Calculated properties

compound	symmetry	case	method	remark	result
cubic hafnium mononitride (HfN)	Fm-3m	random substitution of hafnium by aluminum, 2.9 per 100 lattice sites, or 6% of the Hf sites	DFT-PBEsol	-	crystal density 13.6 g/cm3; volumetric strain with respect to the ideal crystal with an equal number of sites (error bar of at least 0.5 percentage points) -1.2 %
a-In–Ga–Zn–O with cation ratio In:Ga:Zn = 1:1:2	-	In atom (with a share of the trapped electrons; neighbours O at 2.07, 2.27, 2.28 and 2.32 Å; nearest metal Zn at 2.56 Å; 1.97 Å from the defect) at an O vacancy holding one H (charge -1; as H on metal; the missing O was bonded to 1 In and 2 Zn; nearest metals Zn at 1.6 Å, Zn at 1.9 Å, In at 2.0 Å, Zn at 3.0 Å and Zn at 3.1 Å)	LAK ΔSCF on r²SCAN geometries	not checked against measurements; a learned potential made the glass; it may ionize in a larger cell; metals trap two of the electrons, and in HSE06 such forms are almost never as stable as charge +1; without the cell's charged background, about 0.2 eV higher per unit of positive charge	In 3d core-level shift (CLS) from the mean In binding energy in the pristine film -0.74 eV
θ-copper dialuminide	-	Li_Cu center	DFT-PBEsol	not checked against measurements	relaxation volume 1.8 Å³; rate of change of formation energy with (001) in-plane biaxial tensile strain -27 meV/%; formation energy change per unit tensile strain under [100] uniaxial stress -9 meV/%
Ru(0001)-(2×2) with 0.25 ML of O in hcp sites	-	C atom (in C9H15Pt; bonded to 3 C and Pt, and to Ru of the surface) of the adsorbed product of the step Pt(MeCp)Me3 → C9H15Pt* + H* (Pt(MeCp)Me3 dissociates at a C-H bond of the ring's methyl), coverage 0.99 per nm²	RPBE ΔSCF on r²SCAN+rVV10 geometries	not checked against measurements; the product may have lower forms	core-level C 1s binding-energy shift (relative to C bonded to 3 C and Pt in gaseous Pt(MeCp)Me3, after adding the adsorbate-free surface's work function) -0.61 eV
adsorbed Cl atom on the Rh(100) surface	-	1.7 Cl atoms/nm², most stable site	r²SCAN+rVV10 on rescaled rev-vdW-DF2 geometries	the same calculation in rev-vdW-DF2 missed its lab check on pure metals	adsorption energy (Cl taken from gaseous HCl minus ½ H2, negative if exothermic) -1.74 eV
bare molybdenum(110)	-	reaction Ru(EtCp)2 → C14H17Ru* + H* (by C-H scission; Ru(EtCp)2 = bis(ethylcyclopentadienyl)ruthenium) at a full inhibitor layer of butanal (bound by butanal → C4H7O* + ½ H2; 5.9 per nm²), 1.54 nm² cell, gas at 10 Pa	transition-state theory on rev-vdW-DF2//r²SCAN+rVV10	not checked against measurements; a higher saddle may lie on the way; assumes that the H is carried off; the inhibitors move aside, over an unknown barrier; with estimated vibrations	log10 of the net rate per site in s⁻¹ at 150 °C, for this reaction in the absence of competing ones -30.1; log10 of the net rate per site in s⁻¹ at 250 °C, for this reaction in the absence of competing ones -24.6; log10 of the net rate per site in s⁻¹ at 350 °C, for this reaction in the absence of competing ones -20.9
gaseous In(OtBu)	-	name: (tert-butoxo)indium	ωB97M-V//ωB97X-D3(BJ)	not checked against measurements	adiabatic electron affinity (EA_a) 0.14 eV
the gas-phase oxidative addition Ir(MeCp) + CH3OH → IrH(CH3O)(MeCp)	-	-	ωB97M-V//ωB97X-D3(BJ)	this method missed its lab check on activation energies; strong spin-orbit coupling is left out	enthalpy of the singlet transition state relative to the separated reactants at 298 K -61.3 kJ/mol
HfSiO4	I41/amd	vacancy of O next to interstitial H, charge -2, spin 1/2, about C1 symmetry, nucleus: Si with 3 O at 1.70 to 1.72 Å, 2.7 Å from the atom with the most spin	DFT-HSE06	the isotropic part lacks core polarization	²⁹Si a_iso 51.3 MHz; anisotropic ²⁹Si hyperfine constant b (A∥ = a + 2b) -6.69 MHz
a-SiC:H with 42 at.% H (modeled as Si40C44H60)	-	reaction Si-H + NH3 → Si-NH2 + H2 of one molecule with one Si-H bond, at one 1.48 Å bond picked as typical, with the attacked Si bonded to 1 H, 1 C and 2 Si, and the leaving H to 1 Si	rev-vdW-DF2 on r²SCAN+rVV10 geometries	barely checked against measurements; the glass is a bond-switching model; probably about 0.2 eV too low, to judge by coupled cluster on molecules; a higher saddle may lie on the way	energy of the transition state with respect to the separated reactants (free molecule and glass) 2.25 eV; activation barrier ΔE‡ referenced to the molecule's most stable precursor state at the bond 2.38 eV
gaseous TeBr3	-	name: tellurium tribromide	ωB97M-V//ωB97X-D3(BJ)	-	Te 5p weight in the excess-electron MO of the relaxed anion 70 %; Br 4p weight in the excess-electron MO of the relaxed anion 29 %; rms radius of the added electron's orbital at the anion equilibrium geometry 2.1 Å
gas-phase ion-pair formation e⁻ + SnH(vinyl) → SnH⁺ + C2H3⁻ + e⁻	-	-	PBE0-D3(BJ)//ωB97X-D3(BJ)	not checked against measurements	thermochemical threshold Eth(0 K) 9.50 eV
amorphous In-Ga oxide (In:Ga = 3:1)	-	O atom (neighbours Ga at 1.83 Å (which has 4 O), Ga at 1.87 Å (4 O), In at 2.27 Å (6 O); 2.13 Å from the defect) at an O vacancy (charge +2; the missing O was bonded to 1 In and 2 Ga; nearest metals Ga at 2.0 Å, Ga at 2.1 Å, In at 2.2 Å, Ga at 3.2 Å and In at 3.2 Å)	LAK on r²SCAN geometries	such values missed their lab check; a learned potential made the glass	¹⁷O C_Q 4.91 MHz; EFG tensor asymmetry 0.43
β-Si3N4	P63/m	interstitial Ir, in its lowest form at each charge	DD-r²SCAN	the supercell may bias an open shell's anisotropy; not checked against measurements	algebraically smallest eigenvalue of Pij, the elastic dipole tensor, in the 0 charge state (positive if the crystal expands) 5.0 eV; median of the three elastic dipole tensor eigenvalues for the defect with charge 0 (positive when the crystal tends to expand) 7.5 eV; largest eigenvalue of the defect force-dipole tensor at charge 0 (positive when the defect expands the lattice) 10.4 eV
alpha-GeTe	R3m	B on Te's site	DFT-HSE06	this method missed its lab check	highest stable defect charge state 0.00 e; minimum stable charge state -3 e
gas-phase reaction TiCl2(OiPr)2 → TiCl2(OiPr) + OiPr	-	-	a collision-limit estimate on r²SCAN-D4//PBE0-D3(BJ)	not checked against measurements	log10 of the upper limit to the high-pressure-limit rate constant (s⁻¹) at 200 °C -24.8; log10 of the upper limit to the high-pressure-limit rate constant (s⁻¹) at 300 °C -16.9; log10 of the upper limit to the high-pressure-limit rate constant (s⁻¹) at 400 °C -11.3
initially clean InP(110) after adsorption of 4.1 Cl atoms per nm²	-	removal of one surface atom as PCl3(g), 1.47 nm² cell	RPBE//r²SCAN+rVV10	not checked against measurements; a rebuilt layer, which a real surface needn't reach; an upper bound	energy cost of removal at the easiest site found, with any ligands abstracted from the surface 2.90 eV
B3 aluminium antimonide	-	P_i center	DFT-HSE06	a lower state may be missing; spin-orbit coupling matters here, and is left out; this method missed its lab check	ε(−/+) − Ev 0.68 eV; Ec − ε(−/+) 1.08 eV
In-Ga-O in the amorphous phase (In:Ga at. ratio 2:1)	-	O atom (of a hydroxyl; neighbours In at 2.20 Å (which has 5 O), In at 2.23 Å (6 O), In at 2.25 Å (6 O); H at 1.012 Å; 1.01 Å from the defect) at an O vacancy holding two H (charge +2; as one H on metal and a hydroxyl; the missing O was bonded to 4 In; nearest metals In at 2.1 Å, In at 2.2 Å, In at 2.3 Å, In at 2.6 Å and In at 3.6 Å)	LAK on r²SCAN geometries	such values missed their lab check; a learned potential made the glass; the sign means little, as η is near 1	¹⁷O C_Q -3.69 MHz; EFG tensor asymmetry 0.80
rutile stannic oxide	P4_2/mnm	Cl_O center, with the pure elements as reservoirs	rev-vdW-DF2 with HSE06 band edges	not converged with the cell's size; not checked against measurements	defect formation energy at mid-gap 2.35 eV; most stable charge state with the Fermi level at midgap 1 e
H-terminated Si(001)-(2×1)	-	reaction SnCl2(g) + H* → SnHCl2* (insertion in a surface bond) at a surface Si atom, 2.36 nm² cell	HSE06-D3(BJ)//r²SCAN+rVV10 with a ωB97M-V cluster correction	not checked against measurements	initial-state adsorption energy ΔE_ads (negative if energetically favourable) -0.69 eV; relative energy of the product (non-interacting reactants taken as zero) -0.55 eV
first transition state for HF-assisted hydrolysis of the Si–N bond in the silicon nitride cluster model Si(OH)3-N(SiH3)2 in aqueous solution	-	3 further explicit waters, etchant at 1 mol/L, associative path; at this point: Si-O forms	ωB97M-V/SMD//B3LYP-D4	-	Wiberg bond index of the Si–N bond to the leaving group 0.50; IAO atomic charge at the Si centre 1.86 e; charge of the departing N atom in the intrinsic atomic orbital basis -1.09 e; Wiberg index for the partially formed Si-O bond 0.16
α-cristobalite SiO2(101) with 4.9 Q3 silanols (single Si-OH) per nm²	-	reaction O-Hf(NEtMe)3* → O-Hf(NEtMe)(NMeCHMe)* + HNEtMe (hydrogen transfer between ligands; following O-H* + Hf(NEtMe)4 → O-Hf(NEtMe)3* + HNEtMe; the grafted Hf is bonded to one O and one OH of the surface), 1.63 nm² cell	RPBE//r²SCAN+rVV10	not checked against measurements	E_act 1.52 eV
substitutional B at the Nb site 1.2 Å below the Si-terminated NbSi2(10-12) surface	-	B relaxes off the site	RPBE on rescaled rev-vdW-DF2 geometries	the same calculation in rev-vdW-DF2 missed its lab check on pure metals; metastable, as the impurity lies lower away from the site; reference state: metastable, as the impurity lies lower away from the site	energy change on moving the impurity to this site from an equivalent site 4.1 Å below the surface -1.49 eV